First-principles data

NbWGe2Si2 (C2/m) by DFT-LDA (remark: doubtful: it includes the strain energy of another functional's geometry) => energy of formation -0.34 eV/atom